## BaPd2Al3 intermetallic [P6/mmm], copper substituting for palladium, site fraction 1/12
SCAN+rVV10 results
remark: doubtful: it includes the strain energy of another functional's geometry
substitutional energy: 1.2 eV

## Ag2Te3Mo3O16 [C2], neutral interstitial silver, 24-site supercell, all Δμ = 0 relative to the elemental phases
HSE06 results
remark: doubtful: it includes the strain energy of another functional's geometry
formation enthalpy: 2.4 eV

## Zr6Zn5In intermetallic [Immm], (001) face, t_film = 19.6 Å
HSE06 results
E_vac − EF: 4.0 eV

## ordered Zr0.5Ti0.5N [P-3m1], (10-10) face, t_film = 3.6 Å
LDA results
remark: doubtful: it includes the strain energy of another functional's geometry
γ_surf: 3.2 J m⁻²

## tungsten molybdenum oxide W4MoO12 [I4/mmm], tantalum substituting for tungsten, site fraction 1/8
HISS results
remark: doubtful: the cells may differ in a second way, such as a distortion that only some of them made, so their differences needn't come from the stated change
DOS within ~0.4 eV of EF: 0.103 states/eV per atom
spin polarization near the Fermi level: 9.65 %
net spin magnetic moment per cell: 3.868 Bohr magnetons
maximum local spin moment: 0.790 Bohr magnetons

## Mg3Y4Bi intermetallic [R-3m], (11-20) face, t_film = 8.0 Å
PBEsol results
γ_surf: 0.9 J m⁻²

## melilite-type Be2Y2SiO7, neutral beryllium antisite on the silicon site, 48-atom simulation cell
r²SCAN+D3(BJ) results
net spin magnetic moment per cell: 2 Bohr magnetons
maximum local spin moment: 0.274 Bohr magnetons

## indium aluminum arsenide InAl2As3 [Cc], titanium substituting for aluminum (site 1 of 2), site fraction 1/12
r²SCAN+rVV10 results
net spin magnetic moment per cell: 1 Bohr magnetons
maximum local spin moment: 0.848 Bohr magnetons